First-principles data

A Ga atom (neighbours O at 1.81, 1.83 and 1.86 Å; H at 1.64 Å; nearest metal Zn at 2.88 Å; 1.64 Å from the defect) at an O vacancy holding two H (charge +2; as one H on metal and a hydroxyl; the missing O was bonded to 1 Ga and 3 Zn; nearest metals Ga at 1.7 Å, Zn at 2.1 Å, Zn at 2.1 Å, Zn at 2.3 Å and Zn at 3.4 Å) in a-Ga-Zn-O (cation ratio Ga:Zn = 1:5) was studied in LAK on r²SCAN geometries (remark: such values missed their lab check; a learned potential made the glass), where its ⁷¹Ga quadrupolar coupling constant C_Q equals 10.5 MHz and its asymmetry parameter of the nuclear quadrupole interaction equals 0.38.

the polar Pca2₁ phase of ZrO2 with 12.5 cat.% Ti ((111) film at -2% biaxial strain, one quasi-random Zr28Ti4O64 cell, lowest unconstrained path found for polarization reversal in 32 formula units) was studied in DFT (LDA) (remark: not checked against measurements), where its polarization reversal barrier equals 16.6 meV per formula unit.

Within DFT (r2SCAN), Si substituting for N (Si_N) in W2N in I41/amd (remark: not checked against measurements; the host's order may not be its lowest; the ideal crystal is unstable in this method) is found to have a heat of solution of silicon (references: bulk Si, N2) of 4.78 eV.

Within optB88-vdW//rev-vdW-DF2, CH3N(C)CH2CNC* → CH3N(C)CHCNC* + H* on Co(0001) (remark: the same calculation in rev-vdW-DF2 missed its lab check) is found to have an intrinsic activation energy of the surface step, from the adsorbed reactant of 0.93 eV.

Within DFT (r2SCAN), Mg on Ta's site in Ta2C in P-3m1 (remark: not checked against measurements) is found to have a solution energy of Mg relative to bulk Mg and bulk Ta of 2.27 eV.

Within r²SCAN+rVV10, the etch step *RuO3 + *F → RuO3F(g) (the Ru is an adatom, and takes F from the terrace) on Ru(10-10) at a terrace loading of 1.1 F/nm² (0.92 nm² cell) (remark: not checked against measurements; its electronic state is in doubt; r2SCAN+rVV10's magnetism here may be an artefact; the open-shell product is less sure) is found to have an energy of the desorbed gaseous product relative to its adsorbed state of 7.67 eV.

Br on Sb's site in zinc-blende GaSb in F-43m was studied in hybrid DFT (HSE06) (remark: a further charge may be stable), where its maximum stable charge state equals 2 e and its lower limit of the stable charge states equals 0.00 e.

Within optB88-vdW//rev-vdW-DF2, CCCHC(CF2)O on the θ-CuAl2(101) surface terminated by Al and Cu (remark: the same calculation in rev-vdW-DF2 missed its lab check) is found to have a formation energy referenced to gas-phase CH4, H2O, HF and H2 of 7.67 eV.

The As-Li pair (As_N–Li_Ga) in alpha-GaN (charge -1, spin 1/2, about C3v symmetry) was studied in PBEsol on HSE06 geometries, where its spin population summed over all As atoms equals 0.39 electrons, its spin population summed over all Ga atoms equals 0.11 electrons, its spin population summed over all Li atoms equals 0.04 electrons and its spin population summed over all N atoms equals 0.46 electrons.

The band of the Si-O stretch of OH bonded to Mo and Si (one mode per cell) at the reacting site before the step O-H* + O-MoCl4* → (O)2MoCl3* + HCl (earlier: MoCl5 binds at O-H and loses Cl as HCl) on OH-terminated amorphous SiO2 (4.1 OH nm⁻²) (1.5 nm² cell) was studied in DFT-PBEsol (remark: such values missed their lab check in r2SCAN+rVV10; one small patch, and a learned potential made the glass; less sure, as it couples to atoms that were held), where its harmonic frequency ω equals 811 cm-1.

Within DFT (r2SCAN), cleavage fracture on (01-12) planes in Sc in P63/mmc (cut between atomic planes 1.29 Å apart) (remark: a lower, probably false magnetic state was set aside) is found to have a cohesive stress at a rigid separation of 1.05 Å of 11.5 GPa, a cohesive stress at a rigid separation of 1.4 Å of 10.8 GPa, a cohesive stress at a rigid separation of 1.9 Å of 8.40 GPa, a cohesive stress at a rigid separation of 2.6 Å of 5.16 GPa and a cohesive stress at a rigid separation of 3.6 Å of 2.09 GPa.

An O atom (bonded to 3 Ga at 1.86 to 1.95 Å) in a-Ga-Zn-O (cation ratio Ga:Zn = 2:1) (defect-free, quenched sample 8) was studied in HSE06 on r²SCAN geometries (remark: such values missed their lab check; a learned potential made the glass), where its ¹⁷O quadrupole coupling constant (C_Q) equals 7.16 MHz.

Within LC-ωPBE-D3(BJ)/SMD//B3LYP-D4, the Ge-N bond-breaking reaction in wet etching of an oxidized germanium nitride surface (modeled as the cluster GeF3-NHGe(OH)3) by aqueous HF2⁻ (3 further explicit waters, etchant at 1 mol/L, an alternative to the lowest path found, associative path) (remark: this method missed its lab check; rough, as a constrained structure stands in for a saddle) is found to have a Δ‡G at 25 °C (greatest increase from the reactants or any preceding local minimum) of 51.0 kJ mol⁻¹.

Within r²SCAN+rVV10, wurtzite AlN with Li on 8.33% of the cation sites and P on 8.33% of the cation sites (stress-free, one quasi-random Al40Li4P4N48 cell, lowest unconstrained path found for polarization reversal in 48 formula units) is found to have a volume per cation at the transition state of 20.95 Å3, a c/a at the transition state of 1.620 and a calculated band gap E_g (at the transition state) of 1.9 eV.

Within DFT (r2SCAN), an O atom (of a hydroxyl; neighbours Zn at 1.96 Å (which has 4 O), Zn at 1.99 Å (4 O), In at 2.18 Å (4 O); H at 1.008 Å; 1.01 Å from the defect) at interstitial H (charge +1; as a hydroxyl; nearest metals Zn at 2.4 Å, Zn at 2.4 Å, In at 2.6 Å, Ga at 2.7 Å and In at 2.9 Å) in amorphous In-Ga-Zn-O (In:Ga:Zn = 5:1:6) (remark: not checked against measurements; a learned potential made the glass; without the cell's charged background, about 0.2 eV higher per unit of positive charge; with the core hole its sign may differ) is found to have an O 1s BE shift (initial state only) vs. mean O BE of the defect-free film of 1.18 eV and an O 1s BE shift (initial state only, same atom, defective minus pristine) of 1.61 eV.

Mo substituting for Si (Mo_Si) in RuSi in Pm-3m was studied in RPBE on r²SCAN geometries (remark: not checked against measurements), where its solution energy of Mo relative to bulk Mo and bulk Si equals 2.51 eV.

Within r²SCAN+rVV10, a 4-atom Co cluster on bare wurtzite ZnO(10-10) (remark: this method missed its lab check; reactions weren't searched for, so a lower one may exist) is found to have an energy difference E(surface bonds broken) − E(lowest intact form) of -0.54 eV.

Within r²SCAN+rVV10//rev-vdW-DF2, the reaction 2 Ni(CH2CHCH2)Cp(g) + 7 [Al(CH3)2Cl]2(g) + 17/2 H2(g) → Ni2Al3(s) + 2 Al(CH2CHCH2)(CH3)2(g) + 2 AlCp(g) + 7 Al(CH3)Cl2(g) + 17 CH4(g) (remark: this method missed its lab check, putting depositions too far uphill) is found to have an electronic energy of reaction of -3.31 eV, a free energy change of the reaction at 200 °C, 1 bar of each gas of -9.12 eV, a free energy change of the reaction at 300 °C, 1 bar of each gas of -10.50 eV and a free energy change of the reaction at 400 °C, 1 bar of each gas of -11.81 eV.

Within HSE06-D3(BJ)//r²SCAN+rVV10, the etch step (*Ge)SiCl3 + H(g) → *Ge• + SiHCl3(g) (H• breaking the last Si-Ge back bond, from the Si side; once the site has reacted with 2 Cl2) on (2×1)-reconstructed Si0.5Ge0.5(100) surface with each dimer atom terminated by one chlorine atom (at a site with one Si that starts bonded to Cl at 2.07, Cl at 2.07, Cl at 2.08, Cl at 2.69 and Ge at 2.55 Å, whose 2.55 Å bond breaks, 1.22 nm² cell) (remark: not checked against measurements; includes the strain of a crowded layer; one random arrangement of the alloy) is found to have an E_ads = E(surface + reactant) − E(surface) − E(reactant) of -0.03 eV and a reaction energy from separated reactants to separated products at the most favorable site found of -3.42 eV.

Si diffusion in bulk Rh was studied in DFT (r2SCAN) (remark: this method missed its lab check), where its activation energy for diffusion (including any defect formation energy) equals 2.85 eV.

Within DFT-PBEsol, vacancy-mediated Ge diffusion on the Sn sublattice in cassiterite (SnO2) (path: the lowest for long-range travel, charge -4) (remark: depends on the cell's size; a rival form or path lies close; not checked against measurements) is found to have a lowest eigenvalue of the saddle-point elastic dipole tensor relative to the orientation-averaged ground state (positive for lattice expansion) of 1.9 eV, an intermediate principal value of the saddle-point elastic dipole tensor relative to the orientation-averaged ground state (positive = expansive) of 12.9 eV and a largest eigenvalue of ΔP_ij = P_ij(saddle) − ⟨P_ij(ground state)⟩ averaged over orientations (positive for lattice expansion) of 18.4 eV.

Within DD-r²SCAN, Y substituting for Ge (Y_Ge) in tetragonal GeO2 (net spin 2 μB at charge +1 and 1 μB at charge 0) is found to have an offset ΔQ of the potential energy curve minima for charge states +1 and 0 of 2.65 amu^½ Å and a maximum atomic displacement between charge states +1 and 0 of 0.17 Å.

the Si_2O≡Si• dangling bond with added SH, near the HfSiO4/Si(001) interface (0.6 Å into the Si from interface 2, the lower (001) face of Si against HfSiO4) was studied in HISS (remark: one site in one model; the site was built around H, so may be tight; a lower structure may be missing; not checked against measurements), where its binding energy (positive if bound) relative to a free SH radical, charge 0 before and after equals 2.74 eV, its binding energy of SH (positive for bound) referenced to the free SH radical, E_F at the valence-band maximum of Si equals 2.26 eV, its E_b (>0 bound, free SH radical reference) at midgap E_F of Si equals 2.74 eV and its binding energy relative to an isolated SH radical (positive if bound), E_F at the Si conduction-band minimum equals 2.74 eV.

Within RPBE//rev-vdW-DF2, the reaction Ti(CH3)2Cp2* → Ti(CH3)Cp2* + CH3* on Si/Ti-terminated Ti5Si3(0001) (remark: this method puts whole depositions too far uphill; the program warned about an electronic state; an adsorbate's ring lies on the surface, and has nearly left its metal) is found to have a surface reaction energy ΔE, each adsorbate in its own cell of -1.80 eV.